At the DFT (r2SCAN) level, Ni2Si (#62) (Co2Si structure with b < a < c, sheared on the (010) plane in the [100] direction, remaining stresses relaxed to zero) shows a strain energy at 13.1% shear strain of 38.2 meV/atom, a strain energy at 14% shear strain of 42.1 meV/atom, a strain energy at 15.8% shear strain of 49.6 meV/atom and a strain energy at 17.5% shear strain of 57.0 meV/atom.
At the DFT (r2SCAN) level, Ga2O3 (#12) (β-Ga2O3 structure, b < c < a, β = 104°, uniaxial compression along [001], all other stress components relaxed) (remark: past the first instability in r2SCAN) shows a stored elastic energy at 24% strain in compression of 632.2 meV/atom, a stored elastic energy at 24.2% strain in compression of 649.6 meV/atom, a stored elastic energy at 24.5% strain in compression of 666.9 meV/atom, a stored elastic energy at 25% strain in compression of 702.2 meV/atom, a stored elastic energy at 25.5% strain in compression of 736.9 meV/atom and a stored elastic energy at 26% strain in compression of 769.2 meV/atom.
According to DFT (r2SCAN), Ag (#225) (fully relaxed (111)[-1-12] shear deformation) has a strain energy at 1.4% shear strain of 0.2 meV/atom, a strain energy at 3.5% shear strain of 1.3 meV/atom, a strain energy at 7% shear strain of 5.9 meV/atom and a strain energy at 10.5% shear strain of 14.2 meV/atom.
According to DFT (r2SCAN), GaSb (#216) (one-dimensional strain normal to (111), laterally clamped) has a deformation energy ΔE at 18% strain in tension of 216.8 meV/atom.
At the DFT (r2SCAN) level, Ru (#225) (fully relaxed (111)[-1-12] shear deformation) (remark: past the first instability in r2SCAN) shows a strain energy at 28% shear strain of 487.2 meV/atom.
According to DFT (r2SCAN), Al3Ti (#139) (D0₂₂, uniaxial tension along [001], other stresses relaxed) (remark: past the first instability in r2SCAN) has a deformation energy ΔE at 22.5% strain in tension of 373.7 meV/atom, a deformation energy ΔE at 25% strain in tension of 438.4 meV/atom, a deformation energy ΔE at 27.5% strain in tension of 503.7 meV/atom, a deformation energy ΔE at 30% strain in tension of 568.9 meV/atom and a deformation energy ΔE at 32.5% strain in tension of 633.1 meV/atom.
At the DFT (r2SCAN) level, BeSe (F-43m) (in tension along [110], other stresses relaxed) shows a deformation energy ΔE at 30% strain in tension of 342.9 meV/atom.